When Al3PAs2 (I-4m2) (uniaxial strain ε = -1.5% along [100]) is calculated with PBE, the strain energy per atom is 1.811 meV/atom and the σ_uniaxial (tensile > 0) is -1.724 GPa.

We ran MACE-MPA-0 (machine-learned potential) on NdIr3B2 (P6/mmm) (+2.4% [11-20] uniaxial strain, lateral dimensions fixed) and found that its strain energy per atom is 9.788 meV/atom and its σ_uniaxial (tensile > 0) is 9.115 GPa.

We ran PET-OMat-S (machine-learned potential) on Ru3Ni (P-6m2) (+2% (0001) biaxial strain) and found that its strain energy per atom is 16.03 meV/atom and its avg. in-plane stress (+ = tension) is 9.362 GPa.

When ε-dititanium nitride (-0.5% (001) biaxial strain) is calculated with GFN1-xTB (tight binding), the strain energy per atom is 0.324 meV/atom and the avg. in-plane stress (+ = tension) is -1.345 GPa.

When diiron trisulfide (Fe2S3) (R-3c) (-0.8% (0001) biaxial strain) is calculated with CHGNet 0.3.0 (machine-learned potential) (remark: doubtful: it relaxed to a cell whose proportions differ from the given one's by over 8%), the strain energy per atom is 0.894 meV/atom and the avg. in-plane stress (+ = tension) is -1.293 GPa.

When ordered Al0.75Sc0.25N (P-43m) (uniaxial strain ε = -0.8% along [110]) is calculated with PET-MAD-S 1.6+D3(BJ) (machine-learned potential), the strain energy per atom is 0.601 meV/atom and the σ_uniaxial (tensile > 0) is -2.102 GPa.

When ordered GeS0.5Te0.5 (Cm) (uniaxial strain ε = +1.2% along [100]) is calculated with PBE, the strain energy per atom is 0.257 meV/atom and the σ_uniaxial (tensile > 0) is 0.287 GPa.

When ordered Zr0.5Ti0.5O2 (Cmmm) (+3.6% (001) biaxial strain, out-of-plane dimension fixed) is calculated with PET-MAD-S 1.6 (machine-learned potential), the strain energy per atom is 38.91 meV/atom and the avg. in-plane stress (+ = tension) is 13.53 GPa.

We ran LAK on Ag2CuSn (P2_1/m) (+3% (100) biaxial strain) (remark: doubtful: it includes the strain energy of another functional's geometry) and found that its strain energy per atom is -26.76 meV/atom.

When ordered Sc0.75Al0.25N (R-3m) (uniaxial strain ε = -1% along [11-20]) is calculated with LDA, the strain energy per atom is 1.291 meV/atom and the σ_uniaxial (tensile > 0) is -4.107 GPa.

When SnHfSiO6 (P2) (+2% (001) biaxial strain, out-of-plane dimension fixed) is calculated with PBE (remark: doubtful), the strain energy per atom is 7.568 meV/atom.

When Ni2GeSi (P21/m) (+2.4% biaxial strain in the (001) plane, other dimensions held) is calculated with MACE-MPA-0 (machine-learned potential), the strain energy per atom is 15.00 meV/atom and the avg. in-plane stress (+ = tension) is 7.317 GPa.

We ran PBEsol on cubic barium zirconium oxide (-1% (110) biaxial strain) and found that its strain energy per atom is 3.224 meV/atom and its avg. in-plane stress (+ = tension) is -3.353 GPa.

We ran PBE on In8N5P3 (P3m1) (-1.5% (0001) biaxial strain) and found that its strain energy per atom is 4.550 meV/atom and its avg. in-plane stress (+ = tension) is -2.421 GPa.

When rock-salt TiN (Fm-3m) (+1.5% uniaxial strain along [111]) is calculated with PET-OMAD-S (machine-learned potential), the strain energy per atom is 2.286 meV/atom and the σ_uniaxial (tensile > 0) is 5.225 GPa.

We ran PBEsol+D3(BJ) on Ga2AlAs3 (Imm2) (-0.8% uniaxial strain along [010]) and found that its strain energy per atom is 0.511 meV/atom and its σ_uniaxial (tensile > 0) is -0.918 GPa.

We ran SevenNet-l3i5 (machine-learned potential) on t-zirconium(IV) oxide (+1.2% (001) biaxial strain) and found that its strain energy per atom is 5.531 meV/atom and its avg. in-plane stress (+ = tension) is 6.222 GPa.

We ran CHGNet 0.3.0 (machine-learned potential) on a 2D form of ordered Hf0.75Zr0.25Se2 (biaxial strain ε_∥ = +1.5%) and found that its strain energy per atom is 1.795 meV/atom and its mean in-plane stress (σ_xx + σ_yy)/2 (negative in compression) is 0.406 N/m.

When Al3V3N8 (R-3m) (-1.5% biaxial strain in the (0001) plane) is calculated with PBE, the strain energy per atom is 6.119 meV/atom and the avg. in-plane stress (+ = tension) is -6.478 GPa.

When SiGe5N8 (Pm) (+2.25% shear strain between [010] and [001]) is calculated with PET-OMat-S (machine-learned potential), the strain energy per atom is 1.401 meV/atom and the shear component of the stress tensor is 1.620 GPa.

When ordered Mg0.5Zn0.5SiN2 (Pc) ([010]–[001] shear strain: +5.4%) is calculated with r2SCAN (remark: doubtful: it includes the strain energy of another functional's geometry), the strain energy per atom is 11.51 meV/atom.

When silicon(IV) oxide (SiO2) (C2/c) (uniaxial strain ε = +3% along [001]) is calculated with non-SCC DFTB (tight binding), the strain energy per atom is 1.502 meV/atom and the σ_uniaxial (tensile > 0) is 1.178 GPa.

When monostrontium ruthenate (SrRuO3) (I4/mcm) (-3% (001) biaxial strain, out-of-plane dimension fixed) is calculated with PBEsol (remark: doubtful), the strain energy per atom is 30.59 meV/atom and the avg. in-plane stress (+ = tension) is -14.10 GPa.

When BaSnS2 (P21/c) (+2% biaxial strain in the (010) plane) is calculated with PET-OMat-S (machine-learned potential), the strain energy per atom is 5.348 meV/atom and the avg. in-plane stress (+ = tension) is 1.295 GPa.

When ordered InGa0.5Al0.5O3 (P-6m2) (+2% (0001) biaxial strain, out-of-plane dimension fixed) is calculated with r2SCAN, the strain energy per atom is 12.07 meV/atom and the avg. in-plane stress (+ = tension) is 8.339 GPa.

We ran SevenNet-l3i5+D3(BJ) (machine-learned potential) on In2NP (Pmc2_1) (uniaxial strain ε = -1% along [100]) and found that its strain energy per atom is 0.420 meV/atom and its σ_uniaxial (tensile > 0) is -0.679 GPa.

We ran GFN1-xTB (tight binding) on Ga3AlAs4 (I-42m) (+3% uniaxial strain along [100], other dimensions held) and found that its strain energy per atom is 5.166 meV/atom and its σ_uniaxial (tensile > 0) is 2.367 GPa.

When LuSi2NbO8 (I-4m2) (+1.5% (001) biaxial strain) is calculated with LDA, the strain energy per atom is 5.868 meV/atom and the avg. in-plane stress (+ = tension) is 5.770 GPa.

When K2Se3 (Cmc21) (-3% biaxial strain in the (010) plane, other dimensions held) is calculated with CHGNet 0.3.0 (machine-learned potential) (remark: doubtful: it relaxed to a cell whose proportions differ from the given one's by over 8%), the strain energy per atom is 1.624 meV/atom and the avg. in-plane stress (+ = tension) is -0.269 GPa.

We ran PET-MAD-S 1.6 (machine-learned potential) on TaVO5 (P2/m) (+3% (001) biaxial strain) (remark: doubtful: it relaxed to a cell whose proportions differ from the given one's by over 8%) and found that its strain energy per atom is 5.152 meV/atom and its avg. in-plane stress (+ = tension) is 1.693 GPa.

We ran MACE-MPA-0 (machine-learned potential) on ordered MnSe0.75Te0.25 (Pmm2) (uniaxial strain ε = -2.4% along [100]) and found that its strain energy per atom is 2.200 meV/atom and its σ_uniaxial (tensile > 0) is -1.399 GPa.

When TaNbO5 (C2/m) (+2% [010] uniaxial strain, lateral dimensions fixed) is calculated with PBE, the strain energy per atom is 10.63 meV/atom and the σ_uniaxial (tensile > 0) is 12.12 GPa.